monoclinic KZrO3 (C2/m) was studied in HSE06, where its mass per unit volume equals 4.097 g/cc, its mean nearest-neighbour (NN) spacing equals 2.030 Å, its unit-cell edge length b equals 4.132 Å, its unit cell dimension c equals 7.224 Å, its conventional-cell β equals 119.6 ° and its mean bond length at the Zr site for 6-fold coordination equals 2.112 Å. Within r2SCAN, Ba2MnNiAs2N (P1) (remark: doubtful) is found to have a mass per unit volume of 5.960 g/cc, a mean nearest-neighbour (NN) spacing of 2.308 Å, a mean Ni NN distance of 1.819 Å and a mean Mn NN distance of 1.802 Å. Within PBEsol, BaPb2Br3I3 (P-6) is found to have a mass per unit volume of 6.672 g/cc, a mean nearest-neighbour (NN) spacing of 3.256 Å, a unit-cell edge length a of 8.370 Å, a unit cell dimension c of 4.808 Å, a mean bond length at the Ba site for 9-fold coordination of 3.453 Å and a mean bond length at the Pb site for 9-fold coordination of 3.301 Å. orthorhombic Y3Au3Ag3InGa2 (Imm2) was studied in PBEsol, where its mass per unit volume equals 10.21 g/cc, its mean nearest-neighbour (NN) spacing equals 2.886 Å, its unit-cell edge length a equals 4.811 Å, its unit-cell edge length b equals 14.36 Å, its unit cell dimension c equals 6.755 Å and its mean bond length at the In site for 8-fold coordination equals 3.005 Å. Within r2SCAN, NbC2 (P63/mmc) is found to have a mass per unit volume of 7.013 g/cc, a mean nearest-neighbour (NN) spacing of 1.831 Å, a unit-cell edge length a of 2.682 Å, a unit cell dimension c of 17.78 Å and a mean bond length at the C site for 3-fold coordination of 1.580 Å. Within r2SCAN+D3(BJ), SiGe3S4 (Cm) is found to have a mass per unit volume of 3.308 g/cc, a mean nearest-neighbour (NN) spacing of 2.199 Å, a unit-cell edge length a of 6.795 Å, a unit-cell edge length b of 8.168 Å, a unit cell dimension c of 6.979 Å and a conventional-cell β of 104.1 °. Sr4AgPtPd6Al8 (I-42m) was studied in r2SCAN, where its mass per unit volume equals 6.176 g/cc, its mean nearest-neighbour (NN) spacing equals 2.696 Å, its mean bond length at the Pt site for 4-fold coordination equals 2.480 Å and its mean bond length at the Ag site for 4-fold coordination equals 2.628 Å. Within r2SCAN, V12ZnHg3N2 (I4mm) is found to have a mass per unit volume of 9.079 g/cc, a mean nearest-neighbour (NN) spacing of 2.298 Å, a unit-cell edge length a of 5.776 Å, a unit cell dimension c of 14.33 Å, a mean bond length at the Zn site for 12-fold coordination of 2.711 Å and a mean bond length at the Hg site for 12-fold coordination of 2.800 Å. Within r2SCAN, Ca3ZnIn4N4 (I4mm) is found to have a mass per unit volume of 5.497 g/cc, a mean nearest-neighbour (NN) spacing of 2.133 Å, a unit-cell edge length a of 5.065 Å, a unit cell dimension c of 16.51 Å, a mean bond length at the Ca site for 5-fold coordination of 2.499 Å and a mean bond length at the Zn site for 5-fold coordination of 2.466 Å. Cs2VF2Br4 (I4/mmm) was studied in HSE06, where its mass per unit volume equals 3.590 g/cc, its mean nearest-neighbour (NN) spacing equals 2.546 Å, its unit-cell edge length a equals 7.824 Å, its unit cell dimension c equals 10.19 Å and its mean bond length at the Cs site for 12-fold coordination equals 3.842 Å. Within PBEsol, monoclinic Cd2Ge2PBi3 (C2) is found to have a mass per unit volume of 6.976 g/cc, a mean nearest-neighbour (NN) spacing of 2.551 Å, a unit-cell edge length a of 13.46 Å, a unit-cell edge length b of 6.441 Å, a unit cell dimension c of 6.241 Å and a conventional-cell β of 115.2 °. Within r2SCAN+rVV10, monoclinic PbBi2TeSe3 (P2/m) is found to have a mass per unit volume of 7.663 g/cc, a mean nearest-neighbour (NN) spacing of 2.965 Å, a unit-cell edge length a of 7.362 Å, a unit-cell edge length b of 4.259 Å, a unit cell dimension c of 13.94 Å and a conventional-cell β of 101.0 °. BaSrIr2O6 (P3m1) was studied in r2SCAN, where its mass per unit volume equals 8.059 g/cc, its mean nearest-neighbour (NN) spacing equals 2.155 Å, its unit-cell edge length a equals 5.695 Å, its unit cell dimension c equals 5.175 Å, its mean bond length at the Ba site for 9-fold coordination equals 2.842 Å and its mean bond length at the Sr site for 9-fold coordination equals 2.807 Å. monoclinic Sc2Cu6Ge (C2/m) was studied in r2SCAN, where its mass per unit volume equals 6.994 g/cc, its mean nearest-neighbour (NN) spacing equals 2.446 Å, its unit-cell edge length a equals 8.535 Å, its unit-cell edge length b equals 5.253 Å, its unit cell dimension c equals 5.835 Å and its conventional-cell β equals 99.18 °. Within r2SCAN, orthorhombic Hf2CuAuZn8 (Immm) is found to have a mass per unit volume of 10.30 g/cc, a mean nearest-neighbour (NN) spacing of 2.580 Å, a unit-cell edge length a of 4.267 Å, a unit-cell edge length b of 7.408 Å, a unit cell dimension c of 11.64 Å and a mean bond length at the Au site for 14-fold coordination of 2.870 Å. Within HSE06, YBi3O4Se2 (Amm2) is found to have a mass per unit volume of 8.577 g/cc, a mean nearest-neighbour (NN) spacing of 2.454 Å, a unit-cell edge length a of 5.453 Å, a unit-cell edge length b of 5.453 Å, a unit cell dimension c of 12.21 Å and a mean bond length at the Bi site for 4-fold coordination of 2.287 Å.